DFT results

Compound & Functional & Remark & ΔE_r (each adsorbed species calculated separately) [eV] \\
\hline
isomerization of the cyclic adsorbate cyclo[CCCHCHCHCH]* to ring-opened CCHCHCHCHC* on Ru(10-11) & RPBE//rev-vdW-DF2 & not checked against measurements & -0.54 \\